Cu3Mg4HfO12 in No. 204, species: Li
functional: r²SCAN
energy released on reaction with solid lithium: 3.56 eV per Li atom
first-step mass gain due to Li uptake: 3.2 %

FeCl3 in No. 8, species: Li
functional: r²SCAN+rVV10
energy released on reaction with solid lithium: 3.09 eV per Li atom
first-step mass gain due to Li uptake: 4.3 %